| Formula | Symmetry | Case | Functional | Remark | Minimum eigenvalue of ΔPij = Pij(saddle) − ⟨Pij(ground state)⟩, averaged over orientations, P being the elastic dipole tensor (positive for expansion) [eV] | ΔP2 (ΔP1 ≤ ΔP2 ≤ ΔP3), principal values of the saddle-point elastic dipole minus the orientation-averaged ground-state dipole, positive = expansive [eV] | Largest principal value of the saddle-point elastic dipole tensor relative to the orientationally averaged ground-state dipole tensor (positive for lattice expansion) [eV] |
|---|---|---|---|---|---|---|---|
| 4H-SiC | P6_3mc | Te–vacancy pair moving on the Si sublattice, path: the lowest for long-range travel within one plane, charge +1 | DD-r2SCAN | a rival form or path lies close; the supercell may bias an open shell's anisotropy; not checked against measurements | 7.8 | 15.3 | 30.2 |
| monoclinic HfO2 | P2_1/c | F–vacancy pair moving on the O sublattice, path: the lowest for long-range travel within one plane, charge +3 | HSE06 | the pair may not be bound; a rival form or path lies close; not checked against measurements | -8.8 | -1.8 | 2.8 |
| beta-Ga2O3 | C2/m | interstitial Pt (Pt_i) diffusion, path: the lowest for long-range travel along one line, charge 0 | PBEsol | not checked against measurements | -1.4 | 2.4 | 6.1 |
| periclase (MgO) | - | interstitial Ge (Ge_i) diffusion, path: the lowest for long-range travel, charge +2 | HSE06 | not checked against measurements | -8.2 | 5.9 | 13.5 |
| cubic Sc2O3 | Ia-3 | C migration by the vacancy mechanism, path: the lowest for long-range travel, on O's site, paired with a vacancy of O, charge 0 | r2SCAN | a rival form or path lies close; not checked against measurements | 7.0 | 12.4 | 20.7 |
| cassiterite (SnO2) | - | interstitial Cl (Cl_i) diffusion, path: the lowest for long-range travel along one line, charge +1 | PBEsol | a rival form or path lies close; not checked against measurements | -14.4 | -9.1 | 16.9 |
| rock-salt TiN | Fm-3m | Nb migration by the vacancy mechanism, path: the lowest for long-range travel, on Ti's site, paired with a vacancy of Ti | r2SCAN | not checked against measurements | -1.4 | 4.7 | 30.3 |
| cubic diamond (C) | - | interstitial Ag (Ag_i) diffusion, path: the lowest for long-range travel, charge 0 | HSE06 | a change of spin could lower the barrier; a rival form or path lies close; the same calculation in r2SCAN missed its lab check | -27.1 | 14.9 | 15.5 |